First-principles data

Within optB88-vdW//r2SCAN+rVV10, the reaction OH* + aniline → NHPh* + H2O on a-MoO3 surface (4.1 OH nm⁻²) representing the native oxide of molybdenum (surface cell area 1.46 nm²) (remark: r2SCAN+rVV10 missed its lab check on barriers; one patch of a glass that a learned potential made) is found to have a ΔE‡ relative to the separated reactants of 0.29 eV. An O atom (neighbours Ga at 1.88 Å (which has 4 O), Ga at 1.88 Å (4 O), Ga at 1.97 Å (4 O); 2.52 Å from the defect) at an O vacancy holding one H (charge +1; as H on metal; the missing O was bonded to 3 Ga; nearest metals Ga at 1.7 Å, Ga at 1.9 Å, Ga at 2.5 Å, Ga at 3.1 Å and Ga at 3.5 Å) in am-Ga2O3 was studied in LAK ΔSCF on r2SCAN geometries (remark: not checked against measurements; a learned potential made the glass; without the cell's charged background, about 0.2 eV higher per unit of positive charge), where its core-electron binding energy shift ΔCEBE of O 1s from the O mean in the defect-free film equals 0.23 eV. Within HSE06 ΔSCF on r2SCAN+rVV10 geometries, a B atom (bonded to 3 F, and to O of the surface) of intact adsorbed BF3 on α-cristobalite SiO2(101) surface with 2.4 OSi(CH3)3 and 2.4 OH groups per nm² (surface concentration Γ = 0.61 nm⁻²) (remark: not checked against measurements; one of several forms of this termination) is found to have a B 1s CLS relative to B coordinated to 3 F in an isolated BF3 molecule of -2.93 eV. Within r2SCAN-D4/SMD//B3LYP-D4, the aqueous cleavage of the Ga-O bond of GaF2(H2O)-OGa(OH)2(H2O) (a cluster model of Ga2O3) by water (3 further explicit waters, in pure water, hydrolysis) (remark: this method missed its lab check; includes the metal's uptake of water; the metal may hold too few waters; forms with a further bridge, which can be much lower, were left out) is found to have a reactant-complex free energy at 25 °C, referenced to the free reactants of -39.1 kJ/mol, a ΔGTS relative to the free reactants for Ga–O bond scission at 25 °C of -3.8 kJ/mol and a Gibbs free energy change from the separated reactants to the product complex at 25 °C of -23.7 kJ/mol. The reaction Si-CH3 + HBr → Si-Br + CH4 of one molecule with one Si-CH3 bond in organosilicate glass (SiCOH) with CH3/Si = 2/3 (Si27C18O45H54 model) (one site picked for a low-lying TS, d(Si–C) = 1.83 Å, attacked Si bound to 3 O + 1 C, leaving C to 3 H + 1 Si, ∠Si–C–X = 110°, 110°, 113°) was studied in r2SCAN+rVV10 (remark: barely checked against measurements; the glass is a bond-switching model; probably about 0.2 eV too low, to judge by coupled cluster on molecules), where its energy of the transition state with respect to the separated reactants (free molecule and glass) equals 1.18 eV and its ΔE‡ relative to the molecule's lowest minimum beside the bond equals 1.53 eV. the exchange reaction MoOCl3(g) + AlH3(g) → MoH(O)Cl2(g) + AlH2Cl(g) was studied in collision theory for hard spheres 5 Å across (remark: not checked against measurements; no saddle was found, and the real rate may be far lower; the pair may be trapped as a complex), where its base-10 logarithm of an upper limit to the limiting high-pressure rate constant k∞ in cm³ molecule⁻¹ s⁻¹ at 100 °C equals -9.4, its base-10 logarithm of an upper limit to the limiting high-pressure rate constant k∞ in cm³ molecule⁻¹ s⁻¹ at 200 °C equals -9.3, its base-10 logarithm of an upper limit to the limiting high-pressure rate constant k∞ in cm³ molecule⁻¹ s⁻¹ at 300 °C equals -9.3 and its base-10 logarithm of an upper limit to the limiting high-pressure rate constant k∞ in cm³ molecule⁻¹ s⁻¹ at 400 °C equals -9.2. Within DFT (r2SCAN), the substitutional-interstitial Mo-N pair (Mo on the Cu site) in cubic Cu (space group Fm-3m, cubic) (1.84 Å pair in a 108-site cell, 4 host atoms common to both first shells, N–Cu coordination number 5) (remark: not checked against measurements) is found to have a binding energy (positive for attraction) of 1.361 eV. an isolated neutral H–Al atom pair (lowest-energy state found, with respect to the isolated atoms) was studied in scalar-relativistic PBE0 (remark: not checked against measurements), where its two-body interaction energy at 1.2 Å separation equals -0.903 eV and its two-body interaction energy at 1.3 Å separation equals -1.904 eV.